Computed values

According to PBEsol, Ag at the coincidence interface of Ru(0001) with β-Si3N4(0001) (one solute atom per 1.58 nm², matched at 25:3 surface cells, rotated by 30°, Si3N4 strained by 2.6% and 2.6%) (remark: the same calculation in r2SCAN missed its lab check; an idealized interface, with no sites tried inside the Si3N4; the fracture surfaces are metastable; includes a transfer of charge that parted faces wouldn't have) has a change in Griffith work of interfacial separation per solute atom (Rice-Wang, negative if embrittling), solute on the Si3N4 fracture surface of 0.25 eV.
At the PBEsol level, Ni at the Rh(111)/TaN(0001) coincidence interface with N-terminated WC-type TaN (one solute atom per 1.00 nm², matched at 16:13 surface cells, rotated by 13.9°, TaN strained by 1.5% and 1.5%) (remark: the same calculation in r2SCAN missed its lab check; an idealized interface, with no sites tried inside the TaN; the fracture surfaces are metastable) shows a change in Griffith work of interfacial separation per solute atom (Rice-Wang, negative if embrittling), solute on the TaN fracture surface of 0.20 eV.
According to RPBE, an C interstitial located at the Sigma 5 (310)[001] symmetric tilt boundary in L12-ordered Al3Sc (one solute atom per 1.06 nm²) (remark: not checked against measurements) has a Rice-Wang ΔW_sep per solute, most favorable free-surface site on either side of the fracture (< 0 embrittling) of -0.20 eV.
At the rev-vdW-DF2 level, P substituting for Al at the coincidence interface of NiAl(110) with two sheets of graphene (one solute atom per 1.04 nm², matched at 9:20 surface cells, rotated by 30°, graphene strained by 0.8% and -1.2%) (remark: the same calculation in r2SCAN missed its lab check; an idealized interface, with no sites tried inside the graphene) shows a change in Griffith work of interfacial separation per solute atom (Rice-Wang, negative if embrittling), solute on the NiAl fracture surface of 0.02 eV.
According to PBEsol, substitutional Al on the Ni site at the coincidence-site-lattice interface between Si-terminated NiSi2(111) and Ti-terminated TiN(111) (one solute atom per 0.88 nm², matched at 7:12 surface cells, rotated by 10.9°, TiN strained by -2.8% and -2.8%) (remark: the same calculation in r2SCAN missed its lab check; an idealized interface, with no sites tried inside the TiN; the conductor would break within itself first) has a change in Griffith work of interfacial separation per solute atom (Rice-Wang, negative if embrittling), solute on the TiN fracture surface of 0.65 eV.
According to r²SCAN+rVV10, Re at the coincidence interface of Mo(110) with two sheets of graphene (one solute atom per 1.12 nm², matched at 16:22 surface cells, rotated by 6.2°, graphene strained by -0.1% and -2.6%) (remark: the same calculation in r2SCAN missed its lab check; an idealized interface, with no sites tried inside the graphene) has a strengthening/embrittling energy per solute atom in the Rice-Wang model (solute on the cleaved graphene face, embrittling when negative) of 7.66 eV and a change in the ideal work of separation per unit area, solute on the graphene side of the fracture of 1.10 J/m^2.
According to RPBE, Cr solute at the Σ5(210)[001] STGB in bcc Mo (one solute atom per 0.89 nm²) (remark: only its sign in r2SCAN was checked against measurements; the fracture surfaces are metastable) has a Rice-Wang strengthening energy per solute atom (positive = strengthening, negative = embrittling), solute left at its as-cleaved site of 0.06 eV.
According to r2SCAN, interfacial Ge at coincident Mo(110)/3C-SiC(111) (Si-terminated) (one solute atom per 0.84 nm², matched at 6:5 surface cells, rotated by 19.5°, SiC strained by 2.3% and 0.2%) (remark: this method missed its lab check; an idealized interface, with no sites tried inside the SiC; includes a transfer of charge that parted faces wouldn't have) has a change in Griffith work of interfacial separation per solute atom (Rice-Wang, negative if embrittling), solute on the SiC fracture surface of -0.78 eV and a W_sep(segregated) − W_sep(clean) per unit area, solute on the SiC fracture surface of -0.15 J/m^2.
At the r2SCAN level, interstitial O at the Σ5 (310)[001] symmetric tilt grain boundary in θ-CuAl2 (one solute atom per 0.91 nm²) (remark: not checked against measurements; the fracture surfaces are metastable) shows a Rice-Wang ΔW_sep per solute, most favorable free-surface site on either side of the fracture (< 0 embrittling) of -0.36 eV, a Δ(2γ_int), solute at its most stable site on either fracture surface of -0.06 J/m^2 and a free surface segregation energy E_seg (bulk CuAl2 interstitial reference, solute in its lowest-energy site on either fracture surface, exothermic negative) of -0.54 eV.
According to r2SCAN, Al on the Ni site at the CSL interface between Si-terminated NiSi2(111) and Ta-terminated TaN(0001) in the WC structure (one solute atom per 0.88 nm², matched at 7:12 surface cells, rotated by 10.9°, TaN strained by -1% and -1%) (remark: this method missed its lab check; an idealized interface, with no sites tried inside the TaN; the host has moments that may be an artifact; the conductor would break within itself first) has a change in Griffith work of interfacial separation per solute atom (Rice-Wang, negative if embrittling), solute on the TaN fracture surface of 0.33 eV and a W_sep(segregated) − W_sep(clean) per unit area, solute on the TaN fracture surface of 0.06 J/m^2.
According to r2SCAN, Zr at the Ir/TiN coincidence phase boundary with (111) planes facing each other and Ti-terminated TiN (one solute atom per 1.02 nm², matched at 16:13 surface cells, rotated by 13.9°, TiN strained by 0.8% and 0.8%) (remark: this method missed its lab check; an idealized interface, with no sites tried inside the TiN; the conductor would break within itself first) has a change in Griffith work of interfacial separation per solute atom (Rice-Wang, negative if embrittling), solute on the TiN fracture surface of 2.92 eV and a W_sep(segregated) − W_sep(clean) per unit area, solute on the TiN fracture surface of 0.46 J/m^2.
At the r2SCAN level, Ta-doped Σ9 (114)[1-10] symmetric tilt grain boundary of fcc Cu (one solute atom per 1.08 nm²) (remark: only its sign was checked against measurements) shows a Rice-Wang strengthening energy per solute atom (positive = strengthening, negative = embrittling), solute left at its as-cleaved site of 0.56 eV and a segregation-induced change in ideal work of fracture per unit area, solute staying at its as-cleaved site of 0.08 J/m^2.
According to PBEsol, an Si-site S substitution at the coincidence interface joining tetragonal MoSi2(110) to TiN(001) (one solute atom per 1.06 nm², matched at 6:12 surface cells, rotated by 1.7°, TiN strained by 2.7% and -3.8%) (remark: the same calculation in r2SCAN missed its lab check; an idealized interface, with no sites tried inside the TiN) has a change in Griffith work of interfacial separation per solute atom (Rice-Wang, negative if embrittling), solute on the MoSi2 fracture surface of -0.62 eV.
At the PBEsol level, Nb at the symmetric [1-100] tilt grain boundary with (11-21) boundary plane in hcp Ru (one solute atom per 0.84 nm²) (remark: only its sign in r2SCAN was checked against measurements) shows a Rice-Wang ΔW_sep per solute, most favorable free-surface site on either side of the fracture (< 0 embrittling) of -0.48 eV.
According to r2SCAN, Os segregant at the coincidence interface between Cu(111) and β-Si3N4(0001) (one solute atom per 0.50 nm², matched at 9:1 surface cells, rotated by 0°, Si3N4 strained by -0.3% and -0.3%) (remark: this method missed its lab check; an idealized interface, with no sites tried inside the Si3N4; the conductor would break within itself first; the fracture surfaces are metastable) has a Rice-Wang ΔW_sep per solute, solute retained on the cleaved Cu surface (< 0 embrittling) of 0.49 eV and a ΔW_sep per unit area, solute staying with the Cu slab on separation of 0.16 J/m^2.
At the r2SCAN level, P in place of W at the WSi2(110) (tetragonal) / TaN(0001) (WC-type, Ta-terminated) coincidence interface (one solute atom per 0.71 nm², matched at 4:9 surface cells, rotated by 0.2°, TaN strained by 3.1% and 2.3%) (remark: this method missed its lab check; an idealized interface, with no sites tried inside the TaN; the host has moments that may be an artifact; the conductor would break within itself first) shows a change in Griffith work of interfacial separation per solute atom (Rice-Wang, negative if embrittling), solute on the WSi2 fracture surface of -0.89 eV and a W_sep(segregated) − W_sep(clean) per unit area, solute on the WSi2 fracture surface of -0.20 J/m^2.
According to r2SCAN, Sc at the coincidence interface of Mo(001) with TiN(001) (one solute atom per 0.79 nm², matched at 8:9 surface cells, rotated by 45°, TiN strained by -0.7% and -0.7%) (remark: this method missed its lab check; an idealized interface, with no sites tried inside the TiN) has a change in Griffith work of interfacial separation per solute atom (Rice-Wang, negative if embrittling), solute on the TiN fracture surface of 2.94 eV and a W_sep(segregated) − W_sep(clean) per unit area, solute on the TiN fracture surface of 0.59 J/m^2.
According to RPBE, the C54 TiSi2(001)/3C-SiC(111) (Si-terminated) coincidence interface with Co at a substitutional Ti site (one solute atom per 0.59 nm², matched at 3:7 surface cells, rotated by 10.7°, SiC strained by 1.6% and 1%, with a the shortest axis and c the longest) (remark: the same calculation in r2SCAN missed its lab check; an idealized interface, with no sites tried inside the SiC) has a change in Griffith work of interfacial separation per solute atom (Rice-Wang, negative if embrittling), solute on the TiSi2 fracture surface of -0.15 eV.
According to RPBE, substitutional Al on an Mo site at the coincidence interface between tetragonal MoSi2(110) and Ru(0001) (one solute atom per 1.24 nm², matched at 7:19 surface cells, rotated by 4.2°, Ru strained by 1.6% and 1.3%) (remark: the same calculation in r2SCAN missed its lab check; an idealized interface, with no sites tried inside the Ru; a lower structure may exist; a lower, rearranged form isn't counted; the conductor would break within itself first) has a change in Griffith work of interfacial separation per solute atom (Rice-Wang, negative if embrittling), solute on the MoSi2 fracture surface of -0.81 eV.
According to PBEsol, substitutional Cu on the Si sublattice at the Σ9 (221)[1-10] symmetric tilt boundary of CaF2-type CoSi2 (one solute atom per 1.27 nm²) (remark: not checked against measurements) has a Rice-Wang ΔW_sep per solute, most favorable free-surface site on either side of the fracture (< 0 embrittling) of 0.01 eV.
According to r2SCAN, Ag at the coincidence interface of Ru(0001) with Ta-terminated WC-type TaN(0001) (one solute atom per 1.01 nm², matched at 16:13 surface cells, rotated by 13.9°, TaN strained by 2.2% and 2.2%) (remark: this method missed its lab check; an idealized interface, with no sites tried inside the TaN; the host has moments that may be an artifact; the conductor would break within itself first) has a change in Griffith work of interfacial separation per solute atom (Rice-Wang, negative if embrittling), solute on the TaN fracture surface of -1.80 eV and a W_sep(segregated) − W_sep(clean) per unit area, solute on the TaN fracture surface of -0.28 J/m^2.
According to PBEsol, Y at the coincidence-site-lattice interface Cu(111)/bcc Ta(110) (one solute atom per 0.78 nm², matched at 14:10 surface cells, rotated by 10.2°, Ta strained by 3.1% and -2.7%) (remark: the same calculation in r2SCAN missed its lab check; an idealized interface, with no sites tried inside the Ta; the conductor would break within itself first) has a Rice-Wang ΔW_sep per solute, solute retained on the cleaved Cu surface (< 0 embrittling) of -1.11 eV.
At the r2SCAN level, Re at the Σ3 (111)[1-10] symmetric tilt grain boundary in bcc W (one solute atom per 0.70 nm²) (remark: only its sign was checked against measurements) shows a Rice-Wang ΔW_sep per solute, most favorable free-surface site on either side of the fracture (< 0 embrittling) of 0.13 eV and a Δ(2γ_int), solute at its most stable site on either fracture surface of 0.03 J/m^2.
According to rev-vdW-DF2, Mg substituting for Al at the coincidence interface of Al-terminated θ-CuAl2(001) with two sheets of graphene (one solute atom per 1.08 nm², matched at 3:20 surface cells, rotated by 15°, graphene strained by 3.5% and -0.4%) (remark: the same calculation in r2SCAN missed its lab check; an idealized interface, with no sites tried inside the graphene) has a strengthening/embrittling energy per solute atom in the Rice-Wang model (solute on the cleaved graphene face, embrittling when negative) of 2.18 eV.
At the r2SCAN level, Zr at the coincidence boundary between Cu (111) and Ti (0001) (one solute atom per 0.66 nm², matched at 4:3 surface cells, rotated by 30°, Ti strained by -0.6% and -0.6%) (remark: this method missed its lab check; an idealized interface, with no sites tried inside the Ti; the conductor would break within itself first) shows a Rice-Wang ΔW_sep per solute, solute retained on the cleaved Cu surface (< 0 embrittling) of -0.25 eV and a ΔW_sep per unit area, solute staying with the Cu slab on separation of -0.06 J/m^2.
According to PBEsol, Ge at the coincidence interface of Mo(110) with Ta-terminated WC-type TaN(0001) (one solute atom per 1.05 nm², matched at 15:14 surface cells, rotated by 0.4°, TaN strained by 1.4% and -0.7%) (remark: the same calculation in r2SCAN missed its lab check; an idealized interface, with no sites tried inside the TaN) has a Rice-Wang ΔW_sep per solute, solute retained on the cleaved Mo surface (< 0 embrittling) of -1.16 eV.
According to r2SCAN, Pd at the Cu(001)/TiN(001) coincidence interface (one solute atom per 0.83 nm², matched at 13:9 surface cells, rotated by 33.7°, TiN strained by 1.5% and 1.5%) (remark: this method missed its lab check; an idealized interface, with no sites tried inside the TiN) has a Rice-Wang ΔW_sep per solute, solute retained on the cleaved Cu surface (< 0 embrittling) of 0.26 eV and a ΔW_sep per unit area, solute staying with the Cu slab on separation of 0.05 J/m^2.
According to PBEsol, interstitial N at the coincidence interface of tetragonal MoSi2(110) with O-terminated α-quartz SiO2(0001) (one solute atom per 1.59 nm², matched at 9:7 surface cells, rotated by 19°, SiO2 strained by 4.4% and 4%) (remark: the same calculation in r2SCAN missed its lab check; an idealized interface, with no sites tried inside the SiO2; the partner has distorted; the conductor would break within itself first; the fracture surfaces are metastable; the bare oxygen-rich face may have a lower form) has a change in Griffith work of interfacial separation per solute atom (Rice-Wang, negative if embrittling), solute on the MoSi2 fracture surface of -0.44 eV.
At the r2SCAN level, Sb_Si at the CoSi2(111) (Si-terminated)/TaN(0001) (WC-type, Ta-terminated) coincidence interface (one solute atom per 0.86 nm², matched at 7:12 surface cells, rotated by 10.9°, TaN strained by -2.2% and -2.2%) (remark: this method missed its lab check; an idealized interface, with no sites tried inside the TaN; the conductor would break within itself first) shows a change in Griffith work of interfacial separation per solute atom (Rice-Wang, negative if embrittling), solute on the CoSi2 fracture surface of -2.19 eV and a W_sep(segregated) − W_sep(clean) per unit area, solute on the CoSi2 fracture surface of -0.41 J/m^2.
At the RPBE level, Cu at the Σ9 (114)[1-10] symmetric tilt grain boundary in fcc Ir (one solute atom per 1.25 nm²) (remark: only its sign in r2SCAN was checked against measurements; the parted cell's thin grains changed as it relaxed) shows a Rice-Wang strengthening energy per solute atom (positive = strengthening, negative = embrittling), solute left at its as-cleaved site of -0.35 eV.
At the RPBE+D4 level, interstitial N at the coincidence interface of B20 CoSi(001) with two sheets of graphene (one solute atom per 0.77 nm², matched at 4:15 surface cells, rotated by 15°, graphene strained by 0.8% and -3%) (remark: the same calculation in r2SCAN missed its lab check; an idealized interface, with no sites tried inside the graphene; the interface was relaxed in a higher electronic state; the host has moments that may be an artifact) shows a change in Griffith work of interfacial separation per solute atom (Rice-Wang, negative if embrittling), solute on the CoSi fracture surface of -0.06 eV.
At the RPBE level, B at the Cu(111)/TaN(0001) coincidence interface with N-terminated WC-type TaN (one solute atom per 0.66 nm², matched at 4:3 surface cells, rotated by 30°, TaN strained by -0.6% and -0.6%) (remark: the same calculation in r2SCAN missed its lab check; an idealized interface, with no sites tried inside the TaN; the fracture surfaces are metastable) shows a change in Griffith work of interfacial separation per solute atom (Rice-Wang, negative if embrittling), solute on the TaN fracture surface of -0.97 eV.